bare Pd(111) slab, surface Pd atom (bonded to 9 Pd, and to O of the adsorbate; 0.1 Å above the adsorbate-free surface's top heavy atom; one of 3 alike) beside adsorbed atomic O, coverage 0.95 per nm²; PBEsol ΔSCF on r2SCAN+rVV10 geometries; Pd 3d5/2 binding energy (referenced to the Fermi level, calibrated to one measured line) 335.47 eV; XPS chemical shift of Pd 3d5/2 from the substrate component 0.38 eV